First-principles data

1. scandium(III) telluride (Sc₂Te₃) (No. 148), (112̄0) facet, film thickness 14.1 Å: optB86b-vdW calculated Eg 0.54 eV
2. PdCu₄In (No. 216), Zn dopant on a Cu site, 1/16 substitution: r2SCAN density of states within about 0.4 eV of the Fermi energy 0.337 states/eV per atom
3. ZrNbW4 (F-43m), Hf substituting for Zr, 1 in 4: BLYP density of states within about 0.4 eV of the Fermi energy 0.662 states/eV per atom
4. UPt3 (P63/mmc), (0001) surface, 9.9 Å film: MVS density of states within about 0.2 eV of the Fermi energy 0.407 states/eV per atom, DOS spin polarization near EF 28.81 %, largest local magnetic moment (spin contribution) 2.259 Bohr magnetons